Calculated properties

Calculations on the symmetric cleavage of gas-phase C2F6 to give CF3 + CF3 (parent molecule: hexafluoroethane) with B2GP-PLYP-D3(BJ)//ωB97X-D3(BJ) (remark: not checked against measurements) yield a bond dissociation energy at 0 K of 3.99 eV.

With r2SCAN-D4//ωB97X-D3(BJ), we obtain for the reaction Ti(SH)4(g) → Ti(SH)3(g) + SH(g) (remark: not checked against measurements) a bond dissociation energy at 0 K of 3.25 eV.

Calculations on bond scission in a free Rh(NH3) molecule yielding Rh and NH3 with CCSD(T)//ωB97X-D3(BJ) (remark: not checked against measurements; spin-contaminated; a ground state's spin is unsure; an atom's spin-orbit lowering may be too small) yield a bond dissociation energy at 0 K of 0.83 eV.

With B2GP-PLYP-D3(BJ)//ωB97X-D3(BJ), we obtain for the gas-phase dissociation ZrMe(OMe) → ZrMe + OCH3 (remark: not checked against measurements; a ground state's spin is unsure; spin-contaminated) a bond dissociation energy at 0 K of 5.09 eV.

With B2GP-PLYP-D3(BJ)//ωB97X-D3(BJ), we obtain for the reaction CoOCl2(g) → CoCl2(g) + O(g) (remark: not checked against measurements) a bond dissociation energy at 0 K of 1.03 eV.

Calculations on the gas-phase dissociation C5Me5 → C10H14 (SMILES C=C1C(C)=C(C)C(C)=C1C) + H (parent molecule: pentamethylcyclopentadienyl radical) with r2SCAN-D4//ωB97X-D3(BJ) (remark: not checked against measurements) yield a bond dissociation energy at 0 K of 2.32 eV.

Calculations on the gas-phase dissociation SiCl(NMe2) → SiCl + NMe2 with r2SCAN-D4//ωB97X-D3(BJ) (remark: not checked against measurements) yield a bond dissociation energy at 0 K of 3.81 eV.

Calculations on the gas-phase dissociation HfHCl → HfH + Cl with ωB97M-V//ωB97X-D3(BJ) (remark: not checked against measurements; spin-contaminated) yield a bond dissociation energy at 0 K of 5.19 eV.

Calculations on the gas-phase dissociation AlMe(iPr) → AlMe + iPr with B2GP-PLYP-D3(BJ)//ωB97X-D3(BJ) (remark: not checked against measurements) yield a bond dissociation energy at 0 K of 1.42 eV.

With r2SCAN-D4//ωB97X-D3(BJ), we obtain for the gas-phase dissociation PH2(NEt2) → PH2 + NEt2 (remark: not checked against measurements) a bond dissociation energy at 0 K of 2.41 eV.

With CCSD(T)//ωB97X-D3(BJ), we obtain for the reaction PH(g) → P(g) + H(g) (remark: not checked against measurements) a bond dissociation energy at 0 K of 2.99 eV.

With PBE0-D3(BJ)//ωB97X-D3(BJ), we obtain for the gas-phase dissociation EtPO3H2 → CH3CH2PO2OH + H (parent molecule: ethylphosphonic acid) (remark: not checked against measurements) a bond dissociation energy at 0 K of 4.59 eV.